Calculated properties

DFT-HSE06 run on ordered Sc₀.₁₂₅Al₀.₈₇₅N (space group Cm), molybdenum replacing aluminum (Mo_Al), ordered alloy, Wyckoff position 2a, coordinated by 4 N at an average distance of 1.91 Å finished: maximum stable charge state = 3 e
DD-RSH-CAM run on zinc-blende ZnSe, boron replacing selenium (B_Se) finished: maximum stable charge state = 1 e, lower limit of the stable charge states = -2 e
r²SCAN with HSE06 band edges run on ferroelectric orthorhombic hafnium(IV) oxide, boron replacing oxygen (B_O), at the 4a Wyckoff position with 3 Hf + 1 O neighbours, average distance 2.21 Å finished: maximum stable charge state = 5 e, lower limit of the stable charge states = -3 e
r²SCAN+rVV10 with HSE06 band edges run on 2H-tungsten(IV) sulfide (space group P6₃/mmc), bismuth replacing tungsten (Bi_W) (remark: a lower state may be missing; this method missed its lab check) finished: maximum stable charge state = 0.00 e
DFT-HSE06 run on 3C-SiC (space group F-43m), Zr on C's site (remark: a charge may not be stable) finished: maximum stable charge state = 4 e
DFT-HSE06 run on α-aluminum(III) oxide, chromium replacing aluminum (Cr_Al) (remark: a charge may not be stable; the carriers may be the host's own; this method missed its lab check) finished: maximum stable charge state = 2 e
DD-RSH-CAM run on ordered Hf₀.₅Zr₀.₅O₂ (space group P-1), copper replacing hafnium (Cu_Hf), ordered alloy (remark: the carriers may be the host's own; a charge may not be stable; a further charge may be stable; this method missed its lab check) finished: maximum stable charge state = 3 e
DFT-HSE06 run on C-for-Te substitution in a freestanding monolayer of GaTe finished: highest stable charge state = 0.00 e, lower limit of the stable charge-state range = -1 e
DFT-HSE06 run on ZrO2 (space group Pca21), Ca on Zr's site (remark: a further charge may be stable) finished: maximum stable charge state = 0.00 e, lower limit of the stable charge states = -2 e
DFT-HSE06 run on CdI2-type hafnium(IV) sulfide, magnesium replacing hafnium (Mg_Hf) (remark: a further charge may be stable) finished: maximum stable charge state = 0.00 e, lower limit of the stable charge states = -2 e
r²SCAN with HSE06 band edges run on cubic strontium titanium trioxide, iron replacing strontium (Fe_Sr) (remark: a further charge may be stable; this method missed its lab check) finished: maximum stable charge state = 2 e, lower limit of the stable charge states = -1 e
DFT-HSE06 run on beta-trisilicon tetranitride, hafnium replacing silicon (Hf_Si) (remark: a further charge may be stable) finished: maximum stable charge state = 0.00 e
DFT-HSE06 run on 2H-tungsten(IV) selenide, germanium replacing tungsten (Ge_W) (remark: a lower state may be missing) finished: maximum stable charge state = 1 e
DD-RSH-CAM run on YAl₃N₄ (space group Cm), lanthanum replacing yttrium (La_Y), ordered alloy (remark: a charge may not be stable; the carriers may be the host's own) finished: maximum stable charge state = 2 e
DFT-HSE06 run on IGZO (space group R3m), yttrium replacing zinc (Y_Zn) (remark: a further charge may be stable; this method missed its lab check) finished: maximum stable charge state = 1 e, lower limit of the stable charge states = 0.00 e
r²SCAN with HSE06 band edges run on zinc-blende cadmium monosulfide, silicon replacing cadmium (Si_Cd) (remark: a further charge may be stable) finished: maximum stable charge state = 2 e, lower limit of the stable charge states = 1 e